Computed values

| compound | space group | case | method | lowest q = 0 optical phonon frequency ν$_{opt}$ (minus sign if imaginary) [cm^-1] |
|---|---|---|---|---|
| IrSn$_{2}$ | Fm$\bar{3}$m, No. 225 | at 1 GPa | GGA-PBE | 143.9 |